Simulation summary

Crystal  Space group  System  Method  Result  lab value
monoclinic NaV<sub>2</sub>O<sub>4</sub>  No. 12  double counting: fixed, kelvin: 600  PBEsol+DMFT at 600 K with a fixed double counting, paramagnetic  E<sub>g</sub> (DMFT, paramagnetic) 0.0 eV; DMFT quasiparticle mass enhancement m*/m<sub>b</sub> 3.7; Sommerfeld parameter γ per f.u. in dynamical mean-field theory (DMFT) 95.8 mJ/(mol K²); largest dynamically screened local magnetic moment along a single axis in the paramagnetic phase (DMFT) 1.3 μB; largest instantaneous local magnetic moment along one axis from DMFT 1.84 μB  -
monoclinic Li<sub>2</sub>CoO<sub>3</sub>  No. 12  j: 0.3, double counting: following, kelvin: 600  PBEsol+DMFT at 600 K with J = 0.3 eV, paramagnetic  E<sub>g</sub> (DMFT, paramagnetic) 0.0 eV; largest dynamically screened local magnetic moment along a single axis in the paramagnetic phase (DMFT) 0.9 μB; largest instantaneous local magnetic moment along one axis from DMFT 1.43 μB  -
CsBaFe4As4  P4/mmm  double counting: fixed, kelvin: 600  PBEsol+DMFT at 600 K with a fixed double counting, paramagnetic  E<sub>g</sub> (DMFT, paramagnetic) 0.0 eV; DMFT quasiparticle mass enhancement m*/m<sub>b</sub> 3.1; Sommerfeld parameter γ per f.u. in dynamical mean-field theory (DMFT) 77.9 mJ/(mol K²); largest dynamically screened local magnetic moment along a single axis in the paramagnetic phase (DMFT) 1.5 μB; largest instantaneous local magnetic moment along one axis from DMFT 2.26 μB  CsBaFe4As4 (phase not stated): band gap 0 eV (a metal, no gap)
tetragonal KFeCoP<sub>2</sub>  No. 119  double counting: fixed, kelvin: 600  PBEsol+DMFT at 600 K with a fixed double counting, paramagnetic  E<sub>g</sub> (DMFT, paramagnetic) 0.0 eV; DMFT quasiparticle mass enhancement m*/m<sub>b</sub> 1.3; Sommerfeld parameter γ per f.u. in dynamical mean-field theory (DMFT) 6.6 mJ/(mol K²); largest dynamically screened local magnetic moment along a single axis in the paramagnetic phase (DMFT) 0.2 μB; largest instantaneous local magnetic moment along one axis from DMFT 1.73 μB  -
trigonal MnTiBr<sub>4</sub>  No. 164  u: 4.3, double counting: following, kelvin: 600  PBEsol+DMFT at 600 K with U = 4.3 eV, paramagnetic  E<sub>g</sub> (DMFT, paramagnetic) 1.1 eV; largest dynamically screened local magnetic moment along a single axis in the paramagnetic phase (DMFT) 4.8 μB; largest instantaneous local magnetic moment along one axis from DMFT 4.85 μB  -
orthorhombic KPdF<sub>3</sub>  No. 62  double counting: following, kelvin: 600  PBEsol+DMFT at 600 K, paramagnetic  E<sub>g</sub> (DMFT, paramagnetic) 3.7 eV; largest dynamically screened local magnetic moment along a single axis in the paramagnetic phase (DMFT) 1.8 μB; largest instantaneous local magnetic moment along one axis from DMFT 1.88 μB  -
RbCo4O8  I4/m  double counting: following, kelvin: 600  PBEsol+DMFT at 600 K, paramagnetic  E<sub>g</sub> (DMFT, paramagnetic) 0.0 eV; DMFT quasiparticle mass enhancement m*/m<sub>b</sub> 1.8; Sommerfeld parameter γ per f.u. in dynamical mean-field theory (DMFT) 97.7 mJ/(mol K²); largest dynamically screened local magnetic moment along a single axis in the paramagnetic phase (DMFT) 0.5 μB; largest instantaneous local magnetic moment along one axis from DMFT 1.46 μB  -
Co2FeSi  Fm-3m  double counting: fixed, kelvin: 600  PBEsol+DMFT at 600 K with a fixed double counting, paramagnetic  E<sub>g</sub> (DMFT, paramagnetic) 0.0 eV; largest dynamically screened local magnetic moment along a single axis in the paramagnetic phase (DMFT) 2.5 μB; largest instantaneous local magnetic moment along one axis from DMFT 2.72 μB  -